DFT results

| formula | symmetry | system | theory | remark | specific surface energy [J/m2] |
|---|---|---|---|---|---|
| Ta7Nb | I4/mmm | (100) surface, 4.6 Å film | DFT-LDA | doubtful: it includes the strain energy of another functional's geometry | 2.9 |
| lithium calcium gallium nitride (LiCaGaN2) | P2_1/c, #14 | (010) slab, 3.4 Å slab | PBEsol+D3 | doubtful: it includes the strain energy of another functional's geometry | 1.7 |